{"formula": "a-InGaZnO4 model prepared by cooling at 270 K/ps", "case": "O atom (bonded to 2 Ga at 1.82 to 1.85 Å), defect-free, quenched sample 6", "xc": "DFT-r2SCAN", "remark": "such values missed their lab check; a learned potential made the glass; the sign means little, as η is near 1", "C_Q(¹⁷O) [MHz]": 4.62, "EFG asymmetry parameter η": 1}
{"formula": "a-SiO2 surface, OH coverage 4.1 nm⁻²", "case": "reaction O-H* + SiMe3(OEt) → O-SiMe2(OEt)* + CH4 (first ligand exchange), 1.45 nm² cell", "xc": "ωB97M-V//r2SCAN+rVV10 with a CCSD(T) cluster correction", "remark": "r2SCAN+rVV10 missed its lab check on barriers; a higher saddle may lie on the way; one patch of a glass that a learned potential made; the saddle covers only part of the step", "activation energy from the adsorbed state [eV]": 2.00, "transition-state energy relative to the separated reactants [eV]": 0.90, "reverse barrier from the adsorbed products [eV]": 2.79, "overall energy barrier including desorption (largest rise from any state to a later one) [eV]": 2.00}